Simulation summary

- Sn2PtS2Se4 (space group P3m1, no. 156), point defect Vac_S× (next to 3 Sn), 36-atom cell, from the pure elements: rVV10 ΔEf 1.33 eV
- Mg6InGa5 (space group C2/m), neutral Ga interstitial, 24-atom cell, from the pure elements: TM (remark: doubtful: it includes the strain energy of another functional's geometry) ΔEf 0.80 eV